First-principles data

crystal  functional  remark  energy of reaction with all species adsorbed separately [eV]
the reaction cyclo[CH2CHCHCHCHCHCHCH]* → cyclo[CCHCH2CHCHCHCHCH]* + H* on Rh(100)  rev-vdW-DF2  not checked against measurements  0.23